DFT results

r2SCAN+rVV10 shifted to the HSE06 gap gives CsSbCl₄F₂ [P4₂/m, no. 84] a refractive index at 589 nm (E ⊥ c) of 1.58 and a refractive index along the c axis at 589 nm of 1.64.
r2SCAN shifted to the HSE06 gap predicts that CaCu₂O₃ [Pmmn, no. 59] has a refractive index at 589 nm for light polarized along a of 3.34, a refractive index along the b axis at 589 nm of 2.19 and a refractive index along the c axis at 589 nm of 1.90.